Sr-Pb compound SrPb3 (space group Pm-3m, #221), after r2SCAN structural relaxation
functional: LAK + Boltzmann transport with a constant relaxation time
remark: the same calculation in r2SCAN missed its lab check on Hall coefficients for a constant mean free path; the lattice has imaginary phonons at 295 K in one or more functionals
ordinary weak-field Hall coefficient at 295 K (negative if electron-like): -11.8 ×10⁻¹⁰ m³/C

2H-MoS2 (space group P63/mmc, #194), K_Mo defect
functional: DD-RSH-CAM
remark: a further charge may be stable
highest stable charge: 0.00 e

Br atom elimination from SnFBr3 upon gas-phase electron capture to leave the SnFBr2⁻ anion
functional: r²SCAN-D4//ωB97X-D3(BJ)
remark: not checked against measurements
thermochemical threshold energy at 0 K: -0.98 eV

gas-phase dissociative ionization e⁻ + AlH2(nPr) → AlH(nPr) + H⁺ + 2 e⁻
functional: r²SCAN-D4//ωB97X-D3(BJ)
remark: not checked against measurements
thermochemical threshold energy at 0 K: 17.02 eV

gas-phase reaction Zn(MeCp)2 → Zn(MeCp) + MeCp
functional: ωB97M(2)//PBE0-D3(BJ)
remark: not checked against measurements
bond dissociation enthalpy at 298 K: 248.0 kJ/mol

H-elimination step SiHOCH(CH2N(CH3)2)(CH3)(ad) → SiOCH(CH2N(CH3)2)(CH3)(ad) + H(ad) on the Ni/Si termination of NiSi(111)
functional: rev-vdW-DF2
remark: not checked against measurements; the surface itself rearranges
reaction energy (each species adsorbed separately): -1.07 eV

β-Ga2O3, Ca_Ga defect, ground-state configuration in each charge state
functional: HSE
remark: the supercell may bias an open shell's anisotropy; not checked against measurements
lowest principal value of the elastic dipole (positive if it expands the crystal) (charge +1, Fermi level at the valence band top): 8.4 eV
middle principal value of the elastic dipole (positive if it expands the crystal) (charge +1, Fermi level at the valence band top): 17.4 eV
highest principal value of the elastic dipole (positive if it expands the crystal) (charge +1, Fermi level at the valence band top): 19.5 eV

In-Ga-Zn oxide (amorphous, 3:1:2 metal atomic ratio), O atom (bonded to 2 In and 2 Zn; 3.85 Å from the defect) at an O vacancy (charge +2; the missing O was bonded to 3 In; nearest metals In at 2.1 Å, In at 2.2 Å, In at 2.6 Å, In at 2.7 Å and Zn at 3.6 Å)
functional: r²SCAN
remark: such values missed their lab check; a learned potential made the glass; the sign means little, as η is near 1
quadrupole coupling C_Q of ¹⁷O: 1.97 MHz
field-gradient asymmetry η: 0.92

Si (space group Fd-3m, #227), ordered alloy formed by replacing 1 out of every 16 Si atoms with Zn, charge-neutral Si15Zn cell with F-43m symmetry, under [111] uniaxial tensile stress, remaining stresses zero
functional: r²SCAN
remark: not checked against measurements; earlier instabilities weren't tested
ideal tensile strength (first peak of the true stress): 19.7 GPa
engineering tensile strain at the peak stress: 20 %
change in the ideal tensile strength from the pure host's: -7.7 %

CNH2 adsorption on Ni-terminated δ-Ni2Si(100), axes ordered b < a < c
functional: rev-vdW-DF2
net Bader charge on the adsorbate: -0.85 e
work function change on adsorption (one adsorbate per 1.05 nm²): -0.80 eV
highest harmonic wavenumber of the adsorbate: 3439 cm-1

gaseous SiMe(OMe)3, name: trimethoxy(methyl)silane
functional: ωB97M-V//ωB97X-D3(BJ)
change in the cation's energy on relaxing from the neutral's geometry: -0.72 eV

α-cristobalite SiO2(101) with 4.9 single silanols per nm², surface O atom (bonded to H and Si, and to Hf of the adsorbate; 0.1 Å above the adsorbate-free surface's top heavy atom) beside the adsorbed product of the step O-Hf(NEtMe)2(OH)* + H2O → O-Hf(NEtMe)(OH)2* + HNEtMe (earlier: Hf(NEtMe)4 binds at O-H and loses NEtMe as HNEtMe, then H2O replaces the grafted group's NEtMe with OH, releasing HNEtMe), coverage 0.61 per nm²
functional: r²SCAN on r²SCAN+rVV10 geometries
remark: the product may have lower forms
Bader charge of O (ground state): -1.45 e
Bader charge of O (with the core hole, counting its charge): -1.02 e